- MgIn5Te8 (C2): r2SCAN+rVV10 bulk elastic modulus 20 GPa